Formula & System & Functional & Remark & Result \\
\hline
homogeneous gas-phase silylation step CuI + Si$_2$H$_6$ → Cu(SiH$_3$) + SiH$_3$I & - & ωB97X-D3(BJ) & - & activation entropy at 298 K and 1 bar (from separated reactants, singlet path) -142.2 J/(mol K); zero-point contribution to the activation enthalpy (from separated reactants, singlet path) 4.2 kJ/mol \\
bimolecular abstraction CuI + SiH$_3$ → Cu + SiH$_3$I in the gas phase & - & ωB97X-D3(BJ) & - & activation entropy at 298 K and 1 bar (from separated reactants, doublet path) -135.0 J/(mol K); zero-point contribution to the activation enthalpy (from separated reactants, doublet path) 7.8 kJ/mol \\
the gas-phase oxidative addition Rh(CH2CHCH2)(CO) + NH3 → RhH(CH2CHCH2)(NH2)(CO) & - & ωB97X-D3(BJ) & - & activation entropy at 298 K and 1 bar (from separated reactants, singlet path) -157.9 J/(mol K); zero-point contribution to the activation enthalpy (from separated reactants, singlet path) -1.8 kJ/mol \\
gas-phase formation of SiHCl$_2$I and SiH$_3$I from SiH$_2$Cl$_2$ and SiH$_2$I$_2$ via ligand exchange & - & ωB97X-D3(BJ) & - & activation entropy at 298 K and 1 bar (from separated reactants, singlet path) -164.8 J/(mol K); zero-point contribution to the activation enthalpy (from separated reactants, singlet path) 1.1 kJ/mol \\
abstraction reaction TiCl$_4$ + CH$_3$ → TiCl$_3$ + CH$_3$Cl in the gas phase & - & ωB97X-D3(BJ) & - & activation entropy at 298 K and 1 bar (from separated reactants, doublet path) -98.1 J/(mol K); zero-point contribution to the activation enthalpy (from separated reactants, doublet path) 9.3 kJ/mol \\
gas-phase oxidative addition Ru(C2H5)Cp(CO) + CH3CH2I → Ru(C2H5)2CpI(CO) & - & ωB97X-D3(BJ) & - & activation entropy at 298 K and 1 bar (from separated reactants, singlet path) -184.1 J/(mol K); zero-point contribution to the activation enthalpy (from separated reactants, singlet path) 4.6 kJ/mol \\
gas-phase reaction HfCpCl3 + Si(OCH3)(OSiH3)3 → Hf(OSi(OSiH3)3)Cl3 + cyclo[CH(CH3)CHCHCHCH] & second reactant: a molecular model of a methoxy group; surface modeled: silica & ωB97X-D3(BJ) & another of the model's groups binds in the highest saddle, which may lie too low & activation entropy at 298 K and 1 bar (from separated reactants, singlet path) -253.3 J/(mol K); zero-point contribution to the activation enthalpy (from separated reactants, singlet path) -2.0 kJ/mol \\
gas-phase protolysis NiCp2 + HCOOH → Ni(HCOO)Cp + CpH & - & ωB97X-D3(BJ) & - & activation entropy at 298 K and 1 bar (from separated reactants, triplet path) -148.4 J/(mol K); zero-point contribution to the activation enthalpy (from separated reactants, triplet path) -11.4 kJ/mol \\
gas-phase reaction MoOF4 + HOSiH2OSiH2OH → MoO(OSiH2OSiH2OH)F3 + HF & second reactant: a molecular model of a pair of neighbouring silanols; surface modeled: silica & ωB97X-D3(BJ) & - & activation entropy at 298 K and 1 bar (from separated reactants, singlet path) -192.7 J/(mol K); zero-point contribution to the activation enthalpy (from separated reactants, singlet path) -3.6 kJ/mol \\
the gas-phase ligand exchange TaBr5 + SiCl4 → TaBr4Cl + SiBrCl3 & - & ωB97X-D3(BJ) & - & activation entropy at 298 K and 1 bar (from separated reactants, singlet path) -176.3 J/(mol K); zero-point contribution to the activation enthalpy (from separated reactants, singlet path) 1.6 kJ/mol \\
protonolysis channel of the gas-phase Rh(CH$_2$CHCH$_2$)$_3$ + CH$_3$CH(CH$_3$)OH reaction leading to Rh(CH$_3$CH(CH$_3$)O)(CH$_2$CHCH$_2$)$_2$ + CH$_3$CHCH$_2$ & - & ωB97X-D3(BJ) & - & activation entropy at 298 K and 1 bar (from separated reactants, singlet path) -201.4 J/(mol K); zero-point contribution to the activation enthalpy (from separated reactants, singlet path) -6.0 kJ/mol \\
gas-phase reaction C6H5NH2 + cyclo[OSiH2OSiH2OSiH2] → C6H5NHSiH2OSiH2OSiH2OH & second reactant: a molecular model of a siloxane ring of three Si; surface modeled: silica & ωB97X-D3(BJ) & - & activation entropy at 298 K and 1 bar (from separated reactants, singlet path) -174.5 J/(mol K); zero-point contribution to the activation enthalpy (from separated reactants, singlet path) 1.2 kJ/mol \\